At the r2SCAN level, an In atom (neighbours O at 2.06, 2.07, 2.28, 2.29 and 2.40 Å; nearest metal Ga at 3.21 Å; 1.85 Å from the defect) at an O vacancy (charge +2; the missing O was bonded to 1 In, 1 Ga and 1 Zn; nearest metals In at 1.9 Å, Zn at 2.0 Å, Ga at 2.5 Å, Ga at 3.1 Å and Ga at 3.3 Å) in amorphous InGaZnO4 quenched at 270 K/ps (remark: not checked against measurements; a learned potential made the glass; without the cell's charged background, about 0.2 eV higher per unit of positive charge; with the core hole its sign may differ) shows an initial-state In 1s binding-energy shift (relative to its element's mean in the defect-free film) of 0.48 eV and an initial-state In 1s binding-energy shift (relative to the same atom without the defect) of 0.74 eV. At the HSE06 level, F on O's site next to interstitial F in alpha-quartz SiO2 (P3221) (charge -1, spin 1/2, about C1 symmetry, nucleus: O with 2 Si at 1.61 to 1.65 Å, 1.65 Å from the atom with the most spin) (remark: this charge is never the stable one) shows a principal ¹⁷O hyperfine value (smallest in size) of -51.8 MHz, a principal ¹⁷O hyperfine value (middle in size) of -52.2 MHz, a principal ¹⁷O hyperfine value (largest in size) of -64.4 MHz and a core-polarization part of the isotropic ¹⁷O hyperfine coupling of 1.96 MHz.